| Compound | Symmetry | Case | Theory | Density of states N(E) averaged over approximately EF ± 0.2 eV [states/eV per atom] | max. atomic spin moment ms [μB] |
|---|---|---|---|---|---|
| FeNi2 | I41/amd | (001) surface, 10.5 Å film | PBEsol | 0.797 | 3.044 |